compound & space group & case & functional & remark & surface energy [J/m2] & observed \\
\hline
NiMnSi₂ & P2₁, No. 4 & (101̄) surface & DFT-r2SCAN & - & 1.65 & - \\
SnRhZr & P6̄2c, No. 190 & (101̄0) surface & DFT-r2SCAN & - & 1.59 & - \\
Mo₇Ta & Immm, No. 71 & (105) surface & DFT-r2SCAN & - & 3.28 & - \\
AgCuZnGeTe4 & I-4 & (211) surface & r²SCAN+rVV10 & - & 0.51 & - \\
ZrNa₂Ge₂O₇ & P1̄, No. 2 & (11̄0) surface & DFT-r2SCAN & - & 0.80 & - \\
Rh₄Ni₃ & I4/mmm, No. 139 & (105) surface & DFT-r2SCAN & - & 2.15 & - \\
Zn₃CuRh₂ & Cmmm, No. 65 & (131) surface & DFT-r2SCAN & - & 1.72 & - \\
C18H10O3NSF5 & P21 & (101) surface & r²SCAN+rVV10 & - & 0.14 & - \\
Li2BaSiS4 & I-42m & (110) surface & DFT-r2SCAN & - & 0.52 & - \\
HgAg₂TeBr₂ & Cmc2₁, No. 36 & (010) surface & DFT-r2SCAN & perhaps lowered by a distortion & 0.12 & - \\
Ga₅Cu₆ & Cm, No. 8 & (201) surface & DFT-r2SCAN & perhaps lowered by a distortion & 0.84 & - \\
orthorhombic Fe₃B & - & (021) surface & DFT-r2SCAN & - & 2.74 & - \\
PdAg₂P₂O₇ & C2/c, No. 15 & (001) surface & r²SCAN+rVV10 & - & 0.66 & - \\
MgTeO₄ & P2/c, No. 13 & (110) surface & DFT-r2SCAN & - & 1.23 & - \\
Sn₇Fe₅ & I4mm, No. 107 & (211) surface & DFT-r2SCAN & - & 0.83 & - \\
C15 W₂Zr & - & (210) surface & DFT-r2SCAN & - & 3.28 & - \\
BaSiP₂ & I4̄2d, No. 122 & (211) surface & DFT-r2SCAN & - & 0.73 & - \\
hexagonal perovskite Ta₄Ba₅O₁₅ & - & (011̄3) surface & DFT-r2SCAN & - & 0.92 & - \\
PtFe₂ & I4₁/amd, No. 141 & (114) surface & DFT-r2SCAN & - & 2.08 & - \\
RuV₂N & P6₃/mmc, No. 194 & (101̄2) surface & DFT-r2SCAN & - & 2.55 & - \\
Cu3NbO4 & I-42m & (101) surface & DFT-r2SCAN & perhaps lowered by a distortion & 0.31 & - \\
spinel Fe₂ZnO₄ & - & (311) surface & r²SCAN+U & may be polar & 1.39 & - \\
chalcopyrite ZnSiAs₂ & I4̄2d, No. 122 & (102) surface & r²SCAN+rVV10 & - & 0.95 & - \\
PtMg₂ & I4/mcm, No. 140 & (321) surface & DFT-r2SCAN & - & 1.22 & - \\
Nb2C & Pnma & (111) surface & DFT-r2SCAN & - & 2.91 & - \\
α-Si3N4 & P31c & (10-10) surface & DFT-r2SCAN & - & 3.01 & Si3N4 (phase not stated): mean surface energy 1.8 J/m² (clean powder surface) \\
chalcopyrite MgSiAs2 & I-42d & (110) surface & DFT-r2SCAN & - & 0.73 & - \\
AlLiRb₂H₆ & P3̄m1, No. 164 & (112̄0) surface & DFT-r2SCAN & - & 0.36 & - \\
Al₅Mn & P6̄2m, No. 189 & (101̄0) surface & DFT-r2SCAN & - & 1.19 & - \\
GaFe₆ & C2/m, No. 12 & (311̄) surface & DFT-r2SCAN & - & 2.38 & - \\
NdNi2Bi2 & P4/nmm & (112) surface, no spin & DFT-r2SCAN & - & 0.73 & - \\
orthorhombic NiYO₃ & - & (100) surface & DFT-r2SCAN & - & 1.59 & - \\